Computed values

CH2F2/α-quartz SiO2(0001), geminal silanol density 9.7 nm⁻², molecular adsorption, coverage 0.70 nm⁻²; r2SCAN+rVV10; surface deformation energy: 0.03 eV; adsorbate contribution to the deformation energy: 0.01 eV; E_int between the deformed adsorbate and surface: -0.34 eV; nonlocal dispersion contribution to the adsorption energy: -0.13 eV; ΔZPVE upon adsorption: 0.02 eV; largest harmonic wavenumber of the adsorbed species: 3133 cm-1
Si(100)-(2×1) with one Cl on each dimer atom and adsorbed HI, molecular adsorption, coverage 0.85 nm⁻²; r2SCAN+rVV10; surface deformation energy: 0.00 eV; adsorbate contribution to the deformation energy: 0.00 eV; E_int between the deformed adsorbate and surface: -0.18 eV; nonlocal dispersion contribution to the adsorption energy: -0.11 eV; ΔZPVE upon adsorption: 0.02 eV; largest harmonic wavenumber of the adsorbed species: 2309 cm-1
SiH(NMe2)3 adsorbed on amorphous Al2O3 with 7.2 OH per nm², coverage 0.90 per nm², intact; r2SCAN+rVV10 (remark: one small patch, and a learned potential made the glass; the surface is metastable, as it has a lower form); surface deformation energy: 0.81 eV; adsorbate contribution to the deformation energy: 0.71 eV; E_int between the deformed adsorbate and surface: -2.90 eV; nonlocal dispersion contribution to the adsorption energy: -0.68 eV